the insertion of SiH(SiH3) into H3Si-PH2 by ωB97M-V (PySCF, def2-TZVPD) -> binding energy (BE) of the intermediate complex 110.51 kJ/mol, insertion TS energy relative to isolated reactants -23.29 kJ/mol, E(products) − E(reactants) -225.31 kJ/mol
the insertion of Al(SH) into H3Si-OSiH3 by OrbMol (a learned potential, on PBE0 structures) -> binding energy (BE) of the intermediate complex 21.11 kJ/mol, insertion TS energy relative to isolated reactants 48.42 kJ/mol, E(products) − E(reactants) -137.74 kJ/mol
H3Si-PH2 bond activation by insertion of SiH(OH) by MP2 (PySCF) -> binding energy (BE) of the intermediate complex 36.03 kJ/mol, insertion TS energy relative to isolated reactants 13.87 kJ/mol
H3Si-OH bond activation by insertion of InCl by OrbMol (a learned potential, on PBE0 structures) -> binding energy (BE) of the intermediate complex 40.48 kJ/mol, insertion TS energy relative to isolated reactants 171.37 kJ/mol, E(products) − E(reactants) 86.18 kJ/mol
H3Sn-NH2 bond activation by insertion of SiF(OH) by OrbMol (a learned potential, on PBE0 structures) -> binding energy (BE) of the intermediate complex 76.09 kJ/mol, insertion TS energy relative to isolated reactants -45.23 kJ/mol, E(products) − E(reactants) -206.11 kJ/mol
H3Si-NH2 bond activation by insertion of CF2 by HSE06 (Psi4) -> binding energy (BE) of the intermediate complex -14.07 kJ/mol, insertion TS energy relative to isolated reactants 5.96 kJ/mol, E(products) − E(reactants) -179.19 kJ/mol
H3Si–F bond insertion by Al(OH) by CCSD(T) at the basis limit -> binding energy (BE) of the intermediate complex 10.35 kJ/mol, insertion TS energy relative to isolated reactants 65.34 kJ/mol, E(products) − E(reactants) -130.01 kJ/mol
H3Si-NH2 bond activation by insertion of CF(OH) by CCSD(T) at the basis limit -> binding energy (BE) of the intermediate complex -60.18 kJ/mol, insertion TS energy relative to isolated reactants 53.81 kJ/mol, E(products) − E(reactants) -122.45 kJ/mol
the insertion of GeH2 into H3Si-AsH2 by OrbMol (a learned potential, on PBE0 structures) -> binding energy (BE) of the intermediate complex 65.98 kJ/mol, insertion TS energy relative to isolated reactants 13.20 kJ/mol, E(products) − E(reactants) -178.36 kJ/mol
H3CH2Si-NHSiH3 bond activation by insertion of AlCl by CCSD(T) at the basis limit -> binding energy (BE) of the intermediate complex 23.79 kJ/mol, insertion TS energy relative to isolated reactants 73.55 kJ/mol, E(products) − E(reactants) -107.94 kJ/mol
H3Si–Cl bond insertion by SiHF by CCSD(T) (Psi4, basis: jun-cc-pV(T+d)Z) -> binding energy (BE) of the intermediate complex 14.33 kJ/mol, insertion TS energy relative to isolated reactants 21.16 kJ/mol
the insertion of AlH into H3Ge-OH by MP2 (PySCF) -> binding energy (BE) of the intermediate complex 53.04 kJ/mol, insertion TS energy relative to isolated reactants -23.62 kJ/mol, E(products) − E(reactants) -268.50 kJ/mol
H3Si–F bond insertion by SiH(OH) by r²SCAN (PySCF) -> binding energy (BE) of the intermediate complex 13.18 kJ/mol, insertion TS energy relative to isolated reactants 4.46 kJ/mol, E(products) − E(reactants) -212.05 kJ/mol
H3Si-NH2 bond activation by insertion of GeH2 by OrbMol (a learned potential, on PBE0 structures) -> binding energy (BE) of the intermediate complex 81.95 kJ/mol, insertion TS energy relative to isolated reactants -1.37 kJ/mol, E(products) − E(reactants) -116.82 kJ/mol